compound; space group; system; functional; E(ε) − E(0) [meV atom⁻¹]; shearing stress (τ) [GPa]
trigonal CdNa2STe; P3m1; +3.38% [1-100]/[0001] shear strain; rVV10; 1.342; 0.478